AlAs in F-43m, no. 216, iron on the aluminum sublattice at the As-core 30° Shockley partial dislocation, Burgers vector 1/6⟨112⟩, line along ⟨110⟩, glide plane (111), core structure: glide set, with its core atoms paired along the line, one defect per 16.1 Å of line
functional: r2SCAN
distance from Fe to its nearest atom (at the core, charge -1): 2.47 Å
Löwdin charge of Fe (at the core, charge -1): 0.99 e
Hirshfeld moment of Fe (at the core, charge -1): 3.41 μB
distance of its best site from the core's centre (charge -1): 1.8 Å
excess Voronoi volume of its best site in the clean core (charge -1): 7.8 %